Calculated properties

Calculations on WMoSe4 (P-6m2) (P-6m2 order with 0% unlike pairs) with GFN1-xTB (tight binding) (remark: doubtful: it relaxed to a cell whose proportions differ from the given one's by over 8%) yield an atomic volume of 19.3 Å³/atom.

Calculations on GeSi₄C (Imm2) (uniaxial strain ε = +1.6% along [010]) with GFN1-xTB (tight binding) yield an atomic volume of 18.7 Å³/atom.